r²SCAN gives an In atom (bonded to 5 O; 3.05 Å from the defect) at interstitial H (charge -1; as a hydroxyl; nearest metals Zn at 2.4 Å, In at 2.4 Å, Zn at 2.4 Å, In at 2.5 Å and Zn at 2.9 Å) in amorphous In-Ga-Zn-O (In:Ga:Zn = 5:1:6) (remark: not checked against measurements; a learned potential made the glass; the structure isn't a minimum in HSE06; it may ionize in a larger cell; metals trap two of the electrons, and in HSE06 such forms are almost never as stable as charge +1; without the cell's charged background, about 0.2 eV higher per unit of positive charge; with the core hole its sign may differ) an initial-state ΔBE(In 1s) vs. the In mean in the defect-free film of 0.34 eV and an In 1s binding energy shift without final-state effects, relative to the same atom in the absence of the defect of 0.17 eV.
PBEsol on r²SCAN+rVV10 geometries gives a free-standing HfO₂ slab (parent phase: tetragonal P42/nmc, orientation: (101), cation layers: 6) (indexed on a 3.6 × 3.6 × 5.2 Å cell, with 2 H2O taken up on each face, doped with 1 Si for Hf per 45 Å² cell, dopants in the middle layers) (remark: not checked against measurements) a Si solution energy E_sol (α-cristobalite as source, monoclinic HfO₂ as by-product) of 0.768 eV per Si.
HSE06-D3(BJ)//r²SCAN+rVV10 gives the reaction Sb2(g) → Sb2* (adsorption of a growth species) on clean AlAs(110) (1.36 nm² cell) (remark: not checked against measurements) an adsorption energy, negative when bound of -2.43 eV.
DD-PBE0 on HSE06 geometries gives Mo on Ga's site in beta-Ga2O3 (space group C2/m) (charge +2, spin 1/2, on the Ga site with 6 O at a mean 2.00 Å, about Cs symmetry, nucleus: O with 2 Ga at 1.89 to 2.07 Å and 1 Mo at 1.91 Å, 1.91 Å from the atom with the most spin, mean of 2 alike) a ¹⁷O isotropic hyperfine coupling constant of 1.92 MHz, a ¹⁷O dipolar hyperfine coupling T (A∥ = a_iso + 2T) of -8.41 MHz, a ¹⁷O C_Q of -2.06 MHz and a spin-up minus spin-down electron count in the atom's Voronoi cell of 0.043 electrons.
r²SCAN gives beryllium interstitial in amorphous Ta₄N₅ (relaxed from the largest voids, site-averaged) (remark: a learned potential made the glass) a magnetic moment of Be at rest of 0 Bohr magnetons and a distance from Be to its nearest neighbor at rest of 1.62 Å.
r²SCAN ΔSCF on r²SCAN+rVV10 geometries gives a C atom (in C2H6N; bonded to 3 H and N; one of 2 alike) of the adsorbed product of the step Zr(NMe2)4 → Zr(NMe2)3* + NMe2* on bare Ge(100), with buckled dimers (p(2×2)) (coverage 0.78 per nm²) (remark: its lab check passed, but had no case like this; the product may have lower forms) a C 1s core-level binding energy (CLBE, from the surface's pre-adsorption vacuum level, aligned to one measured peak) of 290.03 eV.
HSE06-D3(BJ)//r²SCAN+rVV10 predicts that the reaction O-SiH2(NEt2)* + H2 → O-SiH3* + HNEt2 (co-reactant's ligand exchange; following O-H* + SiH2(NEt2)2 → O-SiH2(NEt2)* + HNEt2; the grafted Si is bonded to one O of the surface) on α-cristobalite SiO₂(101) with a single-silanol density of 4.9 nm⁻² (1.63 nm² supercell) has a theoretical electronic gap of the thin slab model with its surface states prior to the reaction step of 6.03 eV, a pre-reaction HOMO level of the slab relative to E_vac of -6.91 eV, an E_LUMO of the slab vs. vacuum (before the step) of -0.88 eV, a theoretical HOMO–LUMO gap of the thin slab at the TS (including surface states) of 4.88 eV, a theoretical thin-slab band gap including surface states after the reaction and removal of any gaseous product of 7.51 eV and an E_HOMO − E_vac of the slab after the reaction step with any gaseous product removed of -8.80 eV.
r²SCAN predicts that H interstitial in an amorphous In-W mixed oxide (In:W = 14:1 by moles of metal) (sample average) (remark: a learned potential made the glass; the activation energy is too high, to judge by measurements on In-Ga-Zn oxides) has a long-range diffusion barrier relative to the most stable site, q = +1 of 1.32 eV.
r²SCAN predicts that carbon on the oxygen site next to an oxygen vacancy in monoclinic HfO₂ (space group P2₁/c) (4-fold Hf-coordinated O site (mean distance 2.20 Å) and 3-fold Hf-coordinated O site (mean distance 2.08 Å), total magnetic moment 0 μB for q = +2 and 1 μB for q = +1, metastable configuration for q = +2) (remark: one charge is never the lowest (negative U); a lower electronic state was found; the carrier changes its orbital on the way; the host also self-traps holes; such barriers missed their lab check, and real ones can be far lower) has a classical barrier to hole trapping by the defect in charge state +1, from configuration-coordinate curves of 0.02 eV.
GGA-PBEsol gives a single Al adatom at an A step (with a square microfacet) of Ag(111) (remark: the same calculation in r2SCAN+rVV10 missed its lab check on barriers; the adatom is metastable, as it's lower once it enters or rearranges the surface) an E_d on the upper terrace (hop mechanism) of 0.062 eV, a diffusion barrier for hopping along the lower step edge of 0.441 eV, a step-edge crossing barrier for a downward hop, referenced to the adatom at the upper edge of 0.418 eV, a saddle-point energy for hopping down the step relative to the terrace-diffusion saddle point of 0.359 eV, an E_a for step descent by exchange (initial state at the upper step edge) of 0.016 eV and an ES barrier for descent by exchange, E_saddle(step) − E_saddle(terrace) of -0.043 eV.
HSE06 on r²SCAN geometries predicts that interstitial Cu at the core of the 30° Shockley partial dislocation with P core atoms in InP (space group F4̄3m) (Burgers vector 1/6⟨112⟩, line along ⟨110⟩, glide plane (111), core structure: glide set, with its core atoms paired along the line, one defect per 16.7 Å of line) (remark: the same calculation in r2SCAN missed its lab check in Si; includes the potential of a charged line, which depends on the cell) has an E_b to the dislocation (E_b > 0 attractive), E_F at midgap, q_core = -1, q_bulk = +1 of 0.56 eV and a binding energy to the dislocation in charge state +1 (positive = attractive) of 0.11 eV.
rev-vdW-DF2//r²SCAN+rVV10 predicts that B₂H₆ on fluorinated anatase TiO₂(101) (5.2 terminal and 5.2 bridging F per nm²) (molecular adsorbate, areal density 0.86 nm⁻²) (remark: not checked against measurements) has an adsorption energy, defined as E(adsorbate/surface) − E(surface) − E(free adsorbate) of -0.20 eV.
PBE0-D3(BJ) on r²SCAN+rVV10 geometries predicts that the reaction In-O + HCl → In-Cl + H-O of one molecule with one In-O bond in InGaZnO₄ (amorphous) (single 2.09 Å In–O bond, a low-TS, low-product choice, attacked In linked to 5 O, leaving O linked to 1 Zn and 2 In at angles of 93° and 132° to the bond) (remark: the same calculation in r2SCAN+rVV10 missed its lab check on reaction energies; a learned potential made the glass; other bonds change too; the search is unsure in glasses with a metal; the molecule falls apart with no barrier; includes a lasting rearrangement of the glass) has a net reaction energy E_rxn (reference: molecule in vacuum and empty glass matrix, negative values favorable) of -0.67 eV.
PBEsol on rescaled r²SCAN geometries gives a freestanding 1.79 nm (001) film of PtSi (space group Pnma) (24-atomic-layer slab, both surfaces Si-terminated, unrelaxed spacing of 0.66 Å to the subsurface Pt layer, T = 300 K, transport along [010]) (remark: not checked against measurements) a G_ball/W of 10.3 G₀/nm, an area-normalized ballistic conductance of 0.448 ×10¹⁵ S/m², an area-normalized ballistic conductance relative to bulk of 1.03 and a σ/σ_bulk in the constant relaxation time approximation with τ = τ_bulk of 0.913.
r²SCAN gives ruthenium replacing nickel at a Σ9 (221)/[11̄0] symmetrical tilt grain boundary in NiAl with the CsCl structure (solute concentration per unit boundary area: 4.06 nm⁻²) (remark: a lower structure may exist; the solute's site lies off the boundary plane) a closest Ru-Al approach of 2.49 Å, a closest Ru-Ni approach of 2.68 Å, a Bader charge on the ruthenium solute of -3.00 e and a solute-induced expansion normal to the boundary (relative to the clean boundary) of 0.03 Å.
r²SCAN with half a core hole predicts that an O atom (neighbours In at 2.04 Å (which has 6 O), In at 2.08 Å (6 O), In at 2.19 Å (6 O)) in amorphous In-Ga-Zn oxide (In:Ga:Zn = 3:1:2) (defect-free, quenched sample 7, 1 eV broadening, energy scale calibrated to ZnO's measured peak) (remark: not checked against measurements; a learned potential made the glass) has a peak absorption cross section at the oxygen K edge (1st peak out of 2) of 1.19 Mb and a X-ray absorption cross-section σ at the 2nd of 2 O K-edge peaks of 0.91 Mb.
TASK on r²SCAN geometries gives Bi-doped 4H-SiC (P6₃mc, 1.56% of C sites substituted, 7.6×10²⁰ cm⁻³) (ordered array of neutral impurities on hexagonal (h) sites, 4 nearest-neighbor Si, pure host's r2SCAN lattice, local symmetry 3m, spin-orbit coupling neglected) (remark: not checked against measurements; another form is close in energy, and other methods may prefer it; the valence band edge is ill-defined) a theoretical mean energy of the in-gap impurity band above the valence band maximum of 0.34 eV, a theoretical minimum energy E_min of the impurity-derived gap states (vs. VBM) of 0.04 eV, a theoretical maximum energy of the in-gap impurity band (IB), referenced to E_v of 0.59 eV, a fractional occupation of the impurity band in the band gap of 100 %, a Bi-projected weight of the in-gap impurity band of 28 % and a percentage of the dopant-induced band in the gap residing on the atoms next to bismuth of 13 %.
DD-PBE0 on HSE06 geometries predicts that gold on the aluminum site in AlN (charge -1, spin 1/2, about C3v symmetry, nucleus: N with 4 Al at 1.88 to 1.91 Å, 4.78 Å from the atom with the most spin, mean of 3 alike) has an a_iso(¹⁴N) of 2.38 MHz, a dipolar hyperfine coupling T of ¹⁴N (A∥ = A_iso + 2T) of 0.81 MHz, a ¹⁴N nuclear quadrupole coupling constant of -0.14 MHz and a spin-up minus spin-down electron count in the atom's Voronoi cell of 0.014 electrons.
HSE predicts that F on O's site next to Mg on Ti's site in tetragonal SrTiO3 (space group I4/mcm) (charge 0, spin 1/2, on the O site with 4 Sr and 2 Ti at a mean 2.49 Å, about C1 symmetry, nucleus: O with 2 Ti at 1.93 to 2.00 Å and 2 Sr at 2.65 to 2.74 Å, 2.68 Å from the atom with the most spin) (remark: this charge is never the stable one; some of the distortion may be the host's own) has a ¹⁷O isotropic hyperfine coupling constant of -9.11 MHz, a ¹⁷O dipolar hyperfine coupling T (A∥ = a_iso + 2T) of -10.2 MHz, a ¹⁷O C_Q of -1.62 MHz, a quadrupolar asymmetry parameter η_Q of 0.65, a spin-up minus spin-down electron count in the atom's Voronoi cell of 0.058 electrons and an integrated s spin density inside the atomic PAW sphere of 0.002 electrons.
HISS predicts that an Al vacancy near the heterointerface of Al₀.₅Ga₀.₅N grown pseudomorphically on GaN(0001) (3.5 Å into the Al0.5Ga0.5N from interface 2, the N face, (000-1), of GaN against Al0.5Ga0.5N, at a site bonded to 4 N, Fermi level at the VBM of GaN, against fcc Al) (remark: one site in one model; a hybrid's energy for a metal is a doubtful reference; not checked against measurements) has an E^f (q = 0) of 10.04 eV, an E^f (q = -1) of 11.55 eV, an E^f (q = -2) of 13.70 eV and an E^f (q = -3) of 16.19 eV.
HSE gives the oxygen interstitial in ordered GeSe₀.₂₅S₀.₇₅ (space group P1̄) (alloy with ordered site occupancies) (remark: a further charge may be stable; a lower state may be missing; this method missed its lab check) a maximum stable charge state, q_max of 0.00 e and a lowest value of q among the stable charge states of -2 e.
DD-PBE0 on HSE06 geometries predicts that niobium on the zirconium site next to an oxygen vacancy in baddeleyite (ZrO₂) (charge 0, spin 1/2, on the O site with 4 Zr at a mean 2.21 Å, about C1 symmetry, nucleus: Zr with 7 O at 2.05 to 2.27 Å, 3.57 Å from the atom with the most spin) (remark: not checked against measurements) has a C_Q(⁹¹Zr) of -22.5 MHz.
ωB97M-V//r²SCAN+rVV10 gives TMIn on the bare GaSb(110) surface (coverage 0.63 per nm², reacted: split into InC2H6 (on Sb) and CH3 (on Ga), 1 In-C bond opened) (remark: the same calculation in r2SCAN+rVV10 missed its lab check) a reactive adsorption energy relative to the gas-phase molecule (negative = exothermic) of -1.77 eV.
r²SCAN on HSE06 geometries gives copper on the zinc site next to the lithium interstitial in ZnO (charge +1, spin 1/2, about C1 symmetry, nucleus: O with 4 Zn at 1.96 to 1.98 Å, 4.79 Å from the atom with the most spin) a ¹⁷O C_Q of 0.18 MHz and a spin-up minus spin-down electron count in the atom's Voronoi cell of 0.006 electrons.
HSE gives Co migration by the interstitial mechanism in θ-Al2O3 (space group C2/m) (path: the lowest for long-range travel along one line, charge 0) (remark: a rival form or path lies close; the supercell may bias an open shell's anisotropy; not checked against measurements) a rate of change of the diffusion barrier with equibiaxial tensile strain in the (001) plane of -24 meV/% and a dE_m/dε (uniaxial stress ∥ [100], tensile ε > 0) of 4 meV/%.
PBE0-D3(BJ)//ωB97X-D3(BJ) predicts that the gas-phase dissociative ionization e⁻ + Y(NHMe)3 → Y(NHMe)2⁺ + NHMe + 2 e⁻ (remark: not checked against measurements) has a thermochemical onset at 0 K of 8.90 eV.
transition-state theory on r²SCAN+rVV10 gives the reaction Ga-N-H* + AlCl3 → Ga-N-AlCl2* + HCl (next cycle's ligand exchange; following N-H* + GaMe3 → N-GaMe2* + CH4 and then N-GaMe2* + NH3 → N-GaMe(NH2)* + CH4 and then N-GaMe(NH2)* + NH3 → N-Ga(NH2)2* + CH4; the grafted Ga is bonded to one N and one NH2 of the surface) on (0001) face of β-Si₃N₄ bearing 6.0 NH₂ and 6.0 NH per 100 Å² (1.50 nm² supercell) (remark: this method missed its lab check on barriers; a higher saddle may lie on the way; other bonds change too; the products lie above the transition state) a common logarithm of the rate coefficient in s⁻¹ for reaction from the adsorbed state at T = 100 °C of 6.3, a common logarithm of the rate coefficient in s⁻¹ for reaction from the adsorbed state at T = 200 °C of 7.8, a common logarithm of the rate coefficient in s⁻¹ for reaction from the adsorbed state at T = 300 °C of 8.8 and a common logarithm of the rate coefficient in s⁻¹ for reaction from the adsorbed state at T = 400 °C of 9.5.
PBEsol on r²SCAN geometries gives potassium diffusion by exchange with a vacancy in HfN (space group Fm3̄m) (occupying the Hf lattice site, associated with a missing Hf atom) (remark: the same calculation in r2SCAN missed its lab check) an activation energy of diffusion at a fixed vacancy concentration of 4.50 eV.
PBEsol on HSE06 geometries gives boron on the carbon site next to gallium on the silicon site in 4H-SiC (4H polytype, charge -1, spin 1/2, on the hexagonal site of Si and the quasi-cubic site of C, about Cs symmetry, nucleus: C with 4 Si at 1.88 to 1.90 Å, 2.99 Å from the atom with the most spin) an isotropic ¹³C hyperfine coupling constant of 10.0 MHz, a dipolar part of the ¹³C hyperfine interaction, (A∥ − A_iso)/2 of 3.71 MHz and a spin-up minus spin-down electron count in the atom's Voronoi cell of 0.036 electrons.
r²SCAN gives vanadium on the aluminum site in AuAl₂ (space group Fm3̄m) (remark: not checked against measurements) a dissolution energy of V with elemental bulk V and Al as reference states of 1.36 eV.
GGA-PBEsol predicts that the band of the antisymmetric Sn-H stretch of SnH3 bonded to Ge (one mode per cell) at the reacting site after the step SnH4(g) → SnH3* + H* (at neighbouring atoms of two dimers in one row (bare Ge and bare Ge)) on bare silicon (001) surface with a 2×1 reconstruction (cell area 2.4 nm²) (remark: not checked against measurements; the product may have lower forms; rough, from few k-points) has an IR band intensity per simulation cell (sum over both field directions parallel to the surface) of 200 km/mol.
HSE06 at r²SCAN's lattice gives boron on the gallium site next to manganese on the gallium site in GaN (charge -1, C1 symmetry, local vibrational mode: the 2nd highest of 7) (remark: may lie within the host's longitudinal optical band) a harmonic wavenumber of 772 cm-1.